Calculated properties

Crystal	Symmetry	System	Functional	Remark	Defect formation energy [eV]
TiSiN₂O	Cc	neutral silicon-site vacancy, supercell size: 30 atoms, reference: pure elements	DFT (LDA)	doubtful: it includes the strain energy of another functional's geometry	10.38